Simulation summary

Formula & Symmetry & Case & Theory & net magnetic moment μ [μB/atom] \\
\hline
CrInTe$_{4}$ & P2/m & -4.5% axial strain along [010] at fixed cross-section & r²SCAN & 0.00 \\